tetragonal TiMnSr3O7 (I4mm) | r2SCAN | mean Mn spin moment together with the spin it induces in its surroundings 2.95 Bohr magnetons
triclinic C18H8N4Se2Te2 (P-1) | r²SCAN+rVV10 | stiffness matrix element C24 -4.1 GPa | stiffness matrix element C25 6.5 GPa | stiffness matrix element C26 0.5 GPa | stiffness matrix element C34 -1.7 GPa | stiffness matrix element C35 6.0 GPa | stiffness matrix element C36 0.4 GPa